BiSr4Li4Sb3 (No. 107) | r2SCAN+rVV10 (remark: doubtful: it includes the strain energy of another functional's geometry) | mixing energy relative to LiSrBi and LiSrSb in the P4/nmm structure: 1.315 meV per atom